DFT results

| crystal | case | functional | calculated electronic gap of the thin slab model with its surface states prior to the reaction step [eV] | highest occupied level of the slab relative to the vacuum level before the reaction [eV] | position of the initial slab's lowest empty electronic state relative to E_vac [eV] | calculated HOMO–LUMO gap of the thin slab at the TS (including surface states) [eV] | calculated band gap of the thin slab after the reaction step (surface states included, any gas-phase product removed) [eV] | position of the slab's highest filled level on the vacuum scale following the reaction and release of any volatile product [eV] |
|---|---|---|---|---|---|---|---|---|
| OH-terminated α-cristobalite SiO2(101) with 4.9 OH nm⁻² as single silanols | reaction O-SnCl3* + H2O → O-SnCl2(OH)* + HCl (co-reactant's ligand exchange; following O-H* + SnCl4 → O-SnCl3* + HCl; the grafted Sn is bonded to one O of the surface), in-plane supercell area of 1.63 nm² | HSE06-D3(BJ)//r²SCAN+rVV10 | 5.32 | -8.92 | -3.60 | 5.57 | 5.74 | -9.03 |